Simulation summary

r2SCAN+rVV10 gives Hf3Co6B3Si2Ge (Fmm2) an E$_{form}$ of -0.6 eV/atom.
HSE06 hybrid DFT predicts that the (101) SnMg$_4$Sb surface (P4/mmm) (11.8 Å thick film) (remark: doubtful) has a D(E) averaged from about 0.2 eV below to about 0.2 eV above E$_F$ of 0.444 states/eV per atom.
HSE06 hybrid DFT predicts that the (10$\bar{1}$0) RhScAs surface (P$\bar{6}$2m) (17.0 Å thick film) has a D(E) averaged from about 0.2 eV below to about 0.2 eV above E$_F$ of 0.499 states/eV per atom.
PET-OMAD-S (machine-learned potential) gives SnCuBa (P4/nmm) a volume of 28 A^3/atom.
r2SCAN+SOC predicts that SnTa$_8$ (I4/mmm) has a D(E) averaged from about 0.2 eV below to about 0.2 eV above E$_F$ of 1.020 states/eV per atom.
HSE06 hybrid DFT gives a (110)-cut slab of Pt$_2$RhTi$_3$ (~8 Å thick ({110} of the parent tetragonal lattice), outermost Pt replaced by Au) a D(E) averaged from about 0.2 eV below to about 0.2 eV above E$_F$ of 0.824 states/eV per atom.
HSE06 hybrid DFT predicts that a (11$\bar{2}$0)-cut slab of YMg$_2$As$_2$ (about 11 Å thick, orientation given in the ordered crystal's axes, with cadmium in place of the outermost magnesium) has a D(E) averaged from about 0.2 eV below to about 0.2 eV above E$_F$ of 0.246 states/eV per atom.
r2SCAN meta-GGA predicts that a neutral Nb vacancy in Mo$_5$Nb$_3$ (Im$\bar{3}$m) (simulation box of 32 atoms) has a D(E) averaged from about 0.4 eV below to about 0.4 eV above E$_F$ of 0.676 states/eV per atom.
HSE06 hybrid DFT gives Au substituting for Cd in BeCdSi2As4 (I-4) (1 in 4) (remark: doubtful: it includes the strain energy of another functional's geometry) a ΔE$_{sub}$ of 1.0 eV.
r2SCAN meta-GGA gives a F dopant on an O site (next to 1 H and 1 P) in ferroelectric RDP (RDP) (1 out of 16) an a of 11.04 Å, a unit-cell parameter b of 11.10 Å, a c lattice constant of 7.442 Å, a mean distance between the dopant and its 2 nearest neighbours of 1.753 Å and a volumetric strain based on volume per atom of 7.110 %.
DFT (PBEsol) predicts that a Cd dopant on an In site in Heusler InAu$_2$Hf (1 out of 8) has a D(E) averaged from about 0.4 eV below to about 0.4 eV above E$_F$ of 0.287 states/eV per atom.
r2SCAN meta-GGA predicts that a Sn dopant on a Ge site in chalcopyrite cadmium germanium phosphide (1 out of 8) has a ΔE$_{sub}$ of 0.1 eV.
BEEF-vdW predicts that a neutral Al vacancy (12-fold site) in Al$_3$Co (Cmcm) (cobalt-rich, 24 atoms/cell) (remark: doubtful: it includes the strain energy of another functional's geometry) has an E$_{form}$ of 1.3 eV.
r2SCAN meta-GGA gives the (11$\bar{2}$0) Ga$_2$Cu$_2$ScMg surface (P$\bar{3}$m1) (8.5 Å thick film) an electron work function of 4.2 eV.
GAM gives the (100) NbCs$_2$SeCl$_5$ surface (I4mm) (3.6 Å thick film) a surface energy per unit area of 0.1 J m⁻².
DFT-LDA gives the (100) InAuPd$_4$ surface (C2/m) (4.2 Å thick film) (remark: doubtful: it includes the strain energy of another functional's geometry) a surface energy per unit area of 2.0 J m⁻².
DFT (PBEsol) predicts that a neutral Ba interstitial in barium hexaboride (Pm$\bar{3}$m) (barium-rich, 56 atoms/cell) has an E$_{form}$ of 8.7 eV.
OFR2 gives the (11$\bar{2}$0) Zn$_4$MgS$_3$Te$_2$ surface (R3m) (4.0 Å thick film) an ionization potential (IP) of 6.0 eV.
DFT (PBEsol) gives a Ge dopant on a Cu site (site 2 of 2) in Cu$_3$SbS$_4$ (Pmn2$_1$) (1 out of 12) a ΔE$_{sub}$ of 0.3 eV.
r2SCAN+SOC predicts that an Y dopant on a Ta site (site 1 of 2) in 6R-tantalum diselenide (1 out of 8) (remark: doubtful: it includes the strain energy of another functional's geometry) has a ΔE$_{sub}$ of -1.8 eV.
HSE06 hybrid DFT gives the (11$\bar{2}$0) Zn$_2$TlCsSb$_2$ surface (P$\bar{3}$m1) (4.5 Å thick film) a surface energy per unit area of 0.3 J m⁻².
r2SCAN+rVV10 predicts that a nanosheet of SnPbSSe (Pm) (2 layers thick) (remark: doubtful: the gap is so narrow that the bands may be crossed or inverted) has a calculated energy gap of 0.1 eV.
DFT (PBEsol) predicts that the (010) Mo$_4$Nb surface (Fmmm) (6.7 Å thick film) has an electron work function of 4.7 eV.
r2SCAN meta-GGA predicts that Hf4FeCu3 (Pmmm) has a D(E) averaged from about 0.4 eV below to about 0.4 eV above E$_F$ of 0.814 states/eV per atom.